Task: estimate the r2SCAN+rVV10 result for Mg-for-S substitution in a freestanding 2H-phase MoS2 monolayer (remark: not checked against measurements).
Answer: E_f(q=0) relative to hcp Mg and α-S 2.80 eV

Task: estimate the rev-vdW-DF2 result for Mg-for-Se substitution in a freestanding 2H-phase WSe2 monolayer (remark: not checked against measurements).
Answer: neutral formation energy relative to hcp magnesium and solid selenium 3.08 eV

Task: estimate the DFT-HSE06 result for an adatom of F on free-standing monolayer WS2 (2H) under 2% biaxial tension (remark: not checked against measurements).
Answer: formation energy for charge state q = 0, with F2 gas as the source -0.21 eV